amorphous SiO2 with 4.1 OH per nm², reaction O-H* + TiCl4 → O-TiCl3* + HCl at a full inhibitor layer of acetic acid (bound by AcOH + OH* → C2H3O2* + H2O; 3.4 per nm²), less one molecule per cell,, 1.45 nm² cell, gas at 10 Pa by transition-state theory on r2SCAN+rVV10 (remark: not checked against measurements; one patch of a glass that a learned potential made; the slab has a lower form; with estimated vibrations) => log10 of the first-order rate constant for desorption of the gaseous product in s⁻¹ at 250 °C 11.2, log10 of the reaction probability per surface collision at 250 °C -4.5
amorphous TiO₂ with 4.1 OH per nm², carrying the product of O-H* + MoO₂Cl₂ → O-MoO₂Cl* + HCl, reaction MoO2Cl* + H2 → MoHO2* + HCl, 1.46 nm² cell, gas at 10 Pa by transition-state theory on r2SCAN+rVV10 (remark: not checked against measurements; one patch of a glass that a learned potential made; the precursor's own reaction is doubtful) => log10 of the first-order rate constant for desorption of the gaseous product in s⁻¹ at 250 °C 11.5, log10 of the reaction probability per surface collision at 250 °C -15.0